Simulation summary

Within LAK on r2SCAN geometries, an H atom (of a hydroxyl; nearest O at 0.970 and 2.16 Å; its O has Zn at 2.18 Å (which has 5 O), In at 2.27 Å (6 O), In at 2.37 Å (6 O)) at interstitial H (charge -1; as a hydroxyl; nearest metals In at 2.4 Å, Zn at 2.5 Å, In at 2.7 Å, In at 2.9 Å and In at 2.9 Å) in amorphous In-Zn oxide (In:Zn = 5:1) (remark: such values missed their lab check, which had only other elements; a learned potential made the glass; it may ionize in a larger cell; metals trap two of the electrons, and in HSE06 such forms are almost never as stable as charge +1) is found to have a quadrupole coupling C_Q of ²H of 0.283 MHz and a field-gradient asymmetry η of 0.02.